DFT results

Q: What does PBEsol give for Rb2Ga2As2O (C2/m)?
A: The electron effective mass is 0.25 m₀.

Q: What does MS-PBEl give for Rb2PdSSe (Cmc21)?
A: The electron effective mass is 0.79 m₀.

Task: estimate the PBEsol result for BeCd2Te3 (Cmc21).
Answer: electron effective mass 0.11 m₀

Q: What does rVV10 give for Bi2I5Br (P1)?
A: The electron effective mass is 0.49 m₀.

Task: estimate the r2SCAN+SOC result for CuSiAsS (R3m).
Answer: electron effective mass 0.25 m₀

Q: What does PBEsol give for Cu2CdSiS2Te2 (Fmm2)?
A: The electron effective mass is 0.14 m₀.

Q: What does SCAN give for GaSi2GeC3N (Pm)?
A: The electron effective mass is 0.45 m₀.

Task: estimate the r²SCAN result for Fr3Ag3Sb2 (R-3m) (remark: doubtful).
Answer: electron effective mass 0.31 m₀

Task: estimate the r²SCAN result for Mg2Zn8Se2Te3S5 (Pm).
Answer: electron effective mass 0.18 m₀

Task: estimate the PBEsol result for BaPb2Br3I3 (P-6).
Answer: electron effective mass 0.68 m₀

Q: What does PBEsol give for Zn3BPO7 (Cm)?
A: The electron effective mass is 0.43 m₀.

Task: estimate the PBEsol result for CsRbAs3 (Fmmm) (remark: doubtful).
Answer: electron effective mass 0.55 m₀

Task: estimate the LDA result for delafossite AgInO2 (R-3m) (remark: doubtful: the gap is so narrow that the bands may be inverted).
Answer: electron effective mass 0.29 m₀

Q: What does HSEsol give for CdZnSiGeAs4 (I-4)?
A: The electron effective mass is 0.08 m₀.

Q: What does r²SCAN give for CsAlTe2 (C2/c)?
A: The electron effective mass is 0.69 m₀.

Q: What does r²SCAN give for Sr2PbS3 (C2/c) (remark: doubtful)?
A: The electron effective mass is 0.68 m₀.

Q: What does rev-vdW-DF2 give for a nanosheet of Hf2ZrSnS8 (Pm) (number of layers: 1)?
A: The electron effective mass is 0.32 m₀.

Q: What does r²SCAN give for In4AlAs5 (I-4)?
A: The electron effective mass is 0.04 m₀.

Task: estimate the PBEsol result for Hf3SiO8 (Immm).
Answer: electron effective mass 0.79 m₀

Q: What does HSE06+D3(BJ) give for a nanosheet of WSSe (Pnma) (2 ML) (remark: doubtful)?
A: The electron effective mass is 0.61 m₀.

Q: What does rVV10 give for a nanosheet of MoTe2 (P-6m2) (2 ML) (remark: doubtful)?
A: The electron effective mass is 0.58 m₀.

Task: estimate the r²SCAN result for AlGa4NP4 (P1) (remark: doubtful).
Answer: electron effective mass 0.35 m₀

Task: estimate the r²SCAN result for Hg2Al3GaSe4 (Cm) (remark: doubtful).
Answer: electron effective mass 0.33 m₀

Task: estimate the r²SCAN result for SnSiO4 (Cc).
Answer: electron effective mass 0.53 m₀